Si, (C_Si–Zn_Si) defect complex, charge 0, spin 1, about C3v symmetry, nucleus: Si with 4 Si at 2.36 Å, 5.95 Å from the atom with the most spin, mean of 6 alike / HSE06 (remark: the isotropic part lacks core polarization) / smallest-magnitude principal value of the ²⁹Si hyperfine tensor: -1.06 MHz / ²⁹Si hyperfine parameter A_2 (principal values ordered by magnitude): -1.22 MHz / silicon-29 hyperfine interaction along the principal axis of strongest coupling: -4.52 MHz